CaCdHf2O6 in Imm2 by DD-PBE0 → calculated E_gap 4.98 eV
m-NbLaO4, under biaxial strain of +2.4% in the (001) plane by PBEsol → E_strain 5.552 meV per atom, half-trace of the in-plane stress tensor (compression negative) 2.229 GPa
HgPdF6 in R-3, no. 148 by LDA+U → volume per atom 12.5 Å³ per atom
Cu3AgPd2 in P4/mmm, no. 123 by HSE06 → E_f -0.15 eV atom⁻¹